CuAl2 (space group I4/mcm), interstitial Al, having pushed one Cu off its site by PBEsol + defect scattering theory (remark: not checked against measurements; less reliable, as a host atom has left its site) => orientationally averaged specific residual resistivity (dilute limit) 4.68 μΩ cm per at.%
zinc-blende BP (space group F-43m), Sb on B's site by r2SCAN with HSE06 band edges (remark: an unsure finite-size correction; such peaks were too low in GaN) => free-to-bound emission peak (radiative hole capture, initial q = +1) 1.01 eV
triclinic B3 C4 Lu4 (space group P1̄), r2SCAN-relaxed structure, a < b < c by HSE06 + Boltzmann transport with a constant mean free path (remark: the same calculation in r2SCAN missed its lab check; the mean Hall coefficient's sign depends on the scattering that is assumed; so anisotropic that a polycrystal's value can lie far from the mean) => apparent carrier conc. n_Hall at 295 K (from magnitude of avg. R_H) 38.4 ×10²² cm⁻³, Hall mobility at 295 K divided by the mean free path in nm 0.0619 cm² V⁻¹ s⁻¹
gas-phase dissociation AsH2(SiMe3) → AsH2 + SiMe3 by PBE0-D3(BJ)//ωB97X-D3(BJ) (remark: not checked against measurements) => energy required to break the bond at T = 0 K 2.91 eV
amorphous In-Zn oxide (In:Zn = 1:5), In atom (bonded to 6 O at 2.14 to 2.47 Å), defect-free, quenched sample 1 by LAK on r2SCAN geometries (remark: such values missed their lab check, which had only other elements; a learned potential made the glass) => ¹¹⁵In quadrupolar coupling constant C_Q 178 MHz
bare monoclinic ZrO2(-111), etch step SF6(g) → F (on 1 Zr) + F (on 2 Zr) + SF4 (on 1 Zr), where the SF4 is held only through its F, with no bond from its S to the surface (SF6 breaking its S-F bond), 1.33 nm² cell by HSE06-D3(BJ)//r2SCAN+rVV10 (remark: not checked against measurements) => E_ads before reaction (negative = bound) -0.40 eV
a 3-layer stack of BN in Ab Bc Ca stacking, sites lettered from the bottom, anions in capitals, doped by two symmetric gates, carriers at 300 K, atoms held fixed, steps are vacuum above minus below, each extrapolated to the plane midway between the outermost atoms by rev-vdW-DF2 with spin-orbit coupling (remark: the same calculation in r2SCAN+rVV10 missed its lab check) => out-of-plane potential step at hole sheet concentration p_s = 3×10¹³ cm⁻² 22.7 mV, out-of-plane potential step at hole sheet concentration p_s = 1×10¹³ cm⁻² 109.6 mV, out-of-plane potential step at hole sheet concentration p_s = 0.3×10¹³ cm⁻² 216.3 mV, electrostatic potential step without doping 273.9 mV
tetragonal (P42/nmc) ZrO2 with Ca on 3.12% of the cation sites and Mo on 3.12% of the cation sites, stress-free, one quasi-random Zr30CaMoO64 cell by LDA (remark: the same calculation in r2SCAN+rVV10 missed its lab check) => energy relative to the polar orthorhombic Pca2_1 phase -8.3 meV per formula unit
aqueous cleavage of the Si-Si bond of Si(SiH3)(CH3)(OH)-SiH3 (a cluster model of silicon with carbon) by water, direct mechanism in pure water, no adduct, 3 extra explicit H2O by LC-ωPBE-D3(BJ)/SMD//B3LYP-D4 (remark: this method missed its lab check) => free energy of the pre-reaction complex with respect to the isolated reactants at 25 °C 11.6 kJ mol⁻¹, ΔG(TS1) vs. separated reactants (Si-O forms, Si-Si breaks, H transfer, 25 °C) 119.9 kJ mol⁻¹, relative free energy of the post-cleavage intermediate carrying a new group on its center (25 °C, sum of isolated reactants set to zero) 95.6 kJ mol⁻¹, ΔG of the product complex vs. separated reactants (25 °C) -78.3 kJ mol⁻¹
hexagonal lanthana, F dopant on an O site, charge 0, spin 1/2, on the O site with 6 La at a mean 2.73 Å, about C3v symmetry, nucleus: La with 7 O at 2.33 to 2.75 Å, 3.86 Å from the atom with the most spin, mean of 3 alike by r2SCAN on HSE06 geometries (remark: hardly checked against measurements for such a metal; this charge is never the stable one; the defect's images may have set the spin's place; the orbital term is left out, and may be large; the isotropic part lacks core polarization) => isotropic hyperfine constant a_iso of ¹³⁹La 13.4 MHz, lanthanum-139 axial hyperfine parameter b (with A∥ = a + 2b) 0.24 MHz
non-crystalline In–Ga–Zn oxide with [In]:[Ga]:[Zn] = 4:1:1, O atom (bonded to 3 In and 1 Zn at 1.97 to 2.28 Å), defect-free quenched configuration #4 by LAK on r2SCAN geometries (remark: such values missed their lab check; a learned potential made the glass) => nuclear quadrupole coupling constant C_Q of ¹⁷O 1.31 MHz
free pair of neutral selenium and lanthanum atoms, head-on approach along the lowest potential curve found, at the stated c.m. energy by scalar-relativistic PBE0 (remark: not checked against measurements) => distance of closest approach r_0 at E = 1000 eV 0.682 Å, distance of closest approach r_0 at E = 3000 eV 0.4807 Å
a single Cu adatom at a close-packed step, with Sb in every second site of its edge, of Cu(100) by r2SCAN+rVV10 (remark: the adatom is metastable, as it's lower once it enters or rearranges the surface; the added element's arrangement is assumed) => total-energy difference, adatom at the base of the step minus adatom on the terrace -0.300 eV
2H-aluminum nitride, Al interstitial, lowest-energy configuration for each charge state by r²SCAN (remark: not checked against measurements) => P_min (q = 0), lowest principal value of the elastic dipole tensor P_ij (P > 0 for expansion) 12.8 eV, P_2 (q = 0), elastic dipole tensor eigenvalue with P_1 ≤ P_2 ≤ P_3 (positive for expansion) 18.4 eV, highest principal component of the elastic dipole tensor, P_max (charge state 0, positive for expansion of the host) 42.6 eV
monoclinic InGaZnO₄ (IGZO) (space group P2/m), Ga vacancy, no cation disorder, net spin moment 0 μB in charge state -1 and 1 μB in charge state -2, charge state -1 being a metastable configuration by HSE06 (remark: one charge is never the lowest (negative U); the same atoms are lower as another defect; a lower electronic state was found; the carrier changes its orbital on the way; such barriers missed their lab check, and real ones can be far lower) => E_b,p (classical, CC diagram, q = -2 before capture) 0.16 eV, Marcus hole-capture barrier, q = -2 0.11 eV
hexagonal In1 Pt1 Y1 (space group P6̄2m), r2SCAN-optimized geometry by LAK => average Fermi velocity 4.97 ×10⁵ m/s
the gas-phase ion-pair formation e⁻ + SbHMe2 → SbMe2⁺ + H⁻ + e⁻ by r2SCAN-D4//ωB97X-D3(BJ) (remark: not checked against measurements) => minimum energy thermochemically required for the reaction at 0 K 9.66 eV
monoclinic Bi9 I2 (space group P2₁/m), geometry optimized at the r²SCAN level, axis convention b < a < c by LAK (remark: without dispersion, so weakly bound layers or chains may lie too far apart) => average Fermi velocity 4.97 ×10⁵ m/s
NaPd3Si2 (space group Imm2), r2SCAN structure, axes c < a < b by r²SCAN => ρλ along the a axis at constant λ 33.1 ×10⁻¹⁶ Ω m², ρλ along the b axis at constant λ 25.6 ×10⁻¹⁶ Ω m², (ρ₀λ)_c, constant mean free path 28.6 ×10⁻¹⁶ Ω m², resistivity-mean free path product ρλ in the constant-λ approximation (from the orientationally averaged conductivity) 28.8 ×10⁻¹⁶ Ω m²
HfO₂:(Al,Nb) in the polar Pca2₁ phase, on 6.25% and 6.25% of cation sites respectively, (001) film, equibiaxial strain 0%, one SQS realization, cell contents Hf₂₈Al₂Nb₂O₆₄ by r2SCAN+rVV10 => average QTAIM atomic charge of Al 2.60 e, average QTAIM atomic charge of Hf 2.73 e, average QTAIM atomic charge of Nb 2.88 e, average QTAIM atomic charge of O -1.37 e
non-crystalline In–Ga–Zn oxide with [In]:[Ga]:[Zn] = 10:1:1, O atom (bonded to 2 In and 1 Ga; 3.28 Å from the defect) at an O vacancy (charge 0; the missing O was bonded to 3 In; nearest metals In at 1.8 Å, In at 1.8 Å, In at 3.0 Å, In at 3.2 Å and In at 3.5 Å) by r²SCAN (remark: not checked against measurements; a learned potential made the glass; with the core hole its sign may differ) => O 1s BE shift (initial state only) vs. mean O BE of the defect-free film -0.30 eV, ΔE_B(O 1s, initial state) with respect to the same site in the defect-free cell -0.02 eV
diamond-cubic germanium (space group Fd3̄m), N–vacancy pair, overall spin moment 1 μB when the defect charge is 0, 0 μB when it is -1 by HSE06 (remark: the spin is unsure; depends on the cell's size; such values missed their lab check) => free-to-bound emission linewidth at 0 K (electron capture in charge state 0) 0.09 eV
non-crystalline In–Ga–Zn oxide with [In]:[Ga]:[Zn] = 1:3:2, Ga atom (neighbours O at 1.85, 1.86, 1.88 and 1.90 Å; nearest metal Zn at 2.83 Å; 4.6 Å from the defect) at an O vacancy (charge +1; the missing O was bonded to 1 In and 2 Ga; nearest metals In at 2.1 Å, Ga at 2.1 Å, Ga at 2.8 Å, Ga at 3.2 Å and Ga at 3.3 Å) by LAK on r2SCAN geometries (remark: not checked against measurements; a learned potential made the glass; it may ionize in a larger cell; the isotropic part lacks core polarization; this form is never the stable one in HSE06) => A_iso(⁶⁹Ga) 162 MHz, principal value of A(⁶⁹Ga) with the smallest magnitude 156 MHz, ⁶⁹Ga hyperfine principal value (intermediate in magnitude) 157 MHz, largest-magnitude ⁶⁹Ga A-tensor principal component 172 MHz
monoclinic HfO2(010) between TiN(001) electrodes with 3.7 more O per nm², Ti atom (bonded to 4 N at 1.96 to 2.12 Å and 1 O at 2.09 Å; 3.2 Å from the defect's centre; in the electrode's outer plane) at Al on N's site (2.4 Å into the monoclinic HfO2(010) from the electrode's outer plane) in a stack by PBEsol ΔSCF on r2SCAN geometries (remark: atoms' shifts narrowly missed their lab check; one small model of the interface; includes a wider rearrangement of the stack; atoms move off their sites) => defect-induced shift in the Ti 2p binding energy of the same atom -0.58 eV, ΔE_B^initial(Ti 2p) vs. the same atom without the defect -0.66 eV, Ti 2p chemical shift due to final-state effects, relative to the same atom in the defect-free system 0.08 eV